amorphous HfO2 with 6.7 OH per nm², reaction O-[C4H12NSi]* + HfCpCl3 → O-Hf(C5H5)Cl2* + [C4H12NSi]Cl (HfCpCl3 = trichloro(cyclopentadienyl)hafnium) at a full inhibitor layer of bis(dimethylamino)dimethylsilane (bound by SiMe2(NMe2)2 + H* → SiC4H12N* + C2H7N; 1.7 per nm²), 1.19 nm² cell / r2SCAN+rVV10 (remark: an unconfirmed saddle; one patch of a glass that a learned potential made) / reacting Si-Cl distance at the transition state: 2.31 Å / reacting Hf-O distance at the transition state: 2.02 Å / reacting Si-O distance at the transition state: 2.21 Å / reacting Hf-Cl distance at the transition state: 2.59 Å
amorphous Al2O3 with 7.2 OH/nm², reaction O-[C3H9Si]* + MoOCl4 → O-MoOCl3* + [C3H9Si]Cl at a full inhibitor layer of (dimethylamino)trimethylsilane (bound by SiMe3(NMe2) + H* → SiC3H9* + C2H7N; 2.7 per nm²), less one molecule per cell,, simulation cell cross-section 1.11 nm² / r2SCAN+rVV10 (remark: one patch of a glass that a learned potential made; the slab has a lower form) / reacting Si-Cl distance at the transition state: 2.52 Å / reacting Mo-O distance at the transition state: 1.97 Å / reacting Si-O distance at the transition state: 1.98 Å / reacting Mo-Cl distance at the transition state: 2.54 Å